Computed values

compound; symmetry; case; functional; result
Pd13Te3; Fd-3m, #227; indium dopant on a palladium site (next to 10 Pd and 4 Te), substituted fraction x = 1/26; r²SCAN; mean density of states in a window of roughly ±0.4 eV centred on EF 0.553 states/eV per atom
La3Sb2S(10-10) slab; P-3m1, #164; film thickness 11.5 Å; r²SCAN; work function φ 3.02 eV